The neutral point defect Va_Ba in BaCuSn (space group #194) (vs. pure elements, 24 atoms/cell) was studied in GGA-PBEsol, where its E_f equals 3.49 eV. Within LDA, the neutral point defect Va_O (site 7 of 8) in Cd3Ga2GeO8 (space group #8) (vs. pure elements, 28 atoms/cell) (remark: doubtful: it includes the strain energy of another functional's geometry) is found to have an E_f of 5.14 eV. Within r²SCAN+rVV10, the neutral point defect Va_As (site 1 of 3) in Ga6AlAs7 (space group #146) (vs. pure elements, 42 atoms/cell) (remark: doubtful: it includes the strain energy of another functional's geometry) is found to have an E_f of 3.99 eV. Within GGA-PBEsol, the neutral point defect Rh_In in Ir3RhIn4 (space group #139) (vs. pure elements, 32 atoms/cell) is found to have an E_f of 1.24 eV. Within r²SCAN, the neutral point defect Va_B (site 1 of 2) in InAlB2N4 (space group #6) (vs. pure elements, 32 atoms/cell) is found to have an E_f of 6.43 eV. The neutral point defect Ar_i in LaNiO6At (space group #149) (vs. pure elements, 27 atoms/cell) was studied in HSE (remark: doubtful: it includes the strain energy of another functional's geometry), where its E_f equals 3.62 eV. Within r²SCAN, the neutral point defect In_Al (site 2 of 2) in In2Ga3Al2Sb7 (space group #44) (vs. pure elements, 28 atoms/cell) is found to have an E_f of 0.09 eV. The neutral point defect Va_Co (next to 4 Co, 2 Fe and 6 Ni) in Fe4Co3Ni3 (space group #6) (vs. pure elements, 40 atoms/cell) was studied in SevenNet-l3i5 (machine-learned potential), where its E_f equals 1.44 eV. Within GGA-PBEsol, the neutral point defect Va_Pd in Sc4PdGa3 (space group #25) (vs. pure elements, 32 atoms/cell) is found to have an E_f of 2.57 eV. Within GGA-PBEsol, the neutral point defect Mo_W in Cr2WMoC4 (space group #25) (vs. pure elements, 32 atoms/cell) is found to have an E_f of 0.00 eV. The neutral point defect Va_C (site 1 of 3) in Zr6C5 (space group #12) (in the carbon-rich limit, using a cell of 33 atoms) was studied in r²SCAN, where its E_f equals 2.61 eV. Within HSE, the neutral point defect Te_i in BeZnTe2 (space group #156) (vs. pure elements, 36 atoms/cell) is found to have an E_f of 2.65 eV. Within PET-MAD-S 1.6 (machine-learned potential), the neutral point defect Va_Ti (site 2 of 2) in Ta2Ti3C5 (space group #166) (vs. pure elements, 40 atoms/cell) is found to have an E_f of 7.86 eV. Within HSE, the neutral point defect Ga_Sc in ScRuGa5 (space group #123) (vs. pure elements, 28 atoms/cell) (remark: doubtful: it includes the strain energy of another functional's geometry) is found to have an E_f of 3.71 eV. The neutral point defect Mg_Cd (site 1 of 2) in Mg3Cd3Zn2O8 (space group #38) (vs. pure elements, 32 atoms/cell) was studied in PBEsol+D3(BJ) (remark: doubtful: it includes the strain energy of another functional's geometry), where its E_f equals -3.51 eV. The neutral point defect Va_La in LaCu4AsP2 (space group #129) (vs. pure elements, 32 atoms/cell) was studied in MACE-MPA-0 (machine-learned potential) (remark: doubtful), where its E_f equals 3.10 eV. The neutral point defect Rh_Si in Mg3RhAl3Si2 (space group #157) (vs. pure elements, 54 atoms/cell) was studied in SevenNet-l3i5 (machine-learned potential), where its E_f equals -1.14 eV. Within r²SCAN, a neutral Ga-on-Ti antisite in TiGaF5 (space group C2/c) (28-atom cell, from the pure elements) (remark: doubtful: it includes the strain energy of another functional's geometry) is found to have an E_f of 4.03 eV. The neutral point defect Se_S (site 1 of 5) in Mo4S5Se3 (space group #156) (vs. pure elements, 36 atoms/cell) was studied in LDA (remark: doubtful: it includes the strain energy of another functional's geometry), where its E_f equals 0.65 eV. Within SevenNet-0 (machine-learned potential), the neutral point defect Va_Cu (site 3 of 3) in Ca2Cu4AlGe3 (space group #115) (vs. pure elements, 30 atoms/cell) is found to have an E_f of 0.50 eV. Within HSE, the neutral point defect Sb_Ni in Sr3Ni4Sb4 (space group #121) (vs. pure elements, 33 atoms/cell) (remark: doubtful: it includes the strain energy of another functional's geometry) is found to have an E_f of 1.27 eV. The neutral point defect Va_Pb in KPbIrH6 (space group #156) (vs. pure elements, 72 atoms/cell) was studied in LAK (remark: doubtful: it includes the strain energy of another functional's geometry), where its E_f equals 2.71 eV. The neutral point defect Al_As (next to 4 In) in In4AlAs4Sb (space group #119) (vs. pure elements, 30 atoms/cell) was studied in r²SCAN+rVV10, where its E_f equals 2.61 eV. Within BEEF-vdW, the neutral point defect Al_Zr in ZrIrCuAl (space group #216) (vs. pure elements, 32 atoms/cell) (remark: doubtful: it includes the strain energy of another functional's geometry) is found to have an E_f of 0.18 eV. Within GGA-PBEsol, the neutral point defect Va_Ca (next to 7 Au, 4 Ca and 5 Si) in Ca4Au5Si3 (space group #8) (vs. pure elements, 36 atoms/cell) is found to have an E_f of 2.95 eV. A neutral Cl vacancy (site 3 of 3) in Y4AlCl5 (space group P-1) (30-atom cell, from the pure elements) was studied in PET-MAD-S 1.6 (machine-learned potential), where its E_f equals 4.69 eV. Within r²SCAN, a neutral F interstitial in MoO3 (space group Pnna) (32-atom cell, O-rich) (remark: doubtful: it includes the strain energy of another functional's geometry) is found to have an E_f of 0.80 eV. The neutral point defect Zn_Pt (7-fold site) in Ba3Pt4Zn7 (space group #2) (vs. pure elements, 28 atoms/cell) was studied in r²SCAN, where its E_f equals 1.69 eV. The neutral point defect Al_Ir in IrCoNi2Al4 (space group #107) (vs. pure elements, 32 atoms/cell) was studied in LDA (remark: doubtful: it includes the strain energy of another functional's geometry), where its E_f equals 2.13 eV. Within GGA-PBEsol, the neutral point defect Ge_i in Ba9Ge4O (space group #12) (vs. pure elements, 28 atoms/cell) (remark: doubtful: it relaxed to a cell whose proportions differ from the given one's by over 8%) is found to have an E_f of -0.15 eV. Within HSE, the neutral point defect Te_i in Na2AcSbTe4 (space group #10) (vs. pure elements, 32 atoms/cell) (remark: doubtful: it includes the strain energy of another functional's geometry) is found to have an E_f of 0.46 eV. Within HSE, the neutral point defect Mn_Zn in ZnMn3O7 (space group #148) (vs. pure elements, 44 atoms/cell) (remark: not the ground state; doubtful: it includes the strain energy of another functional's geometry) is found to have an E_f of -0.79 eV.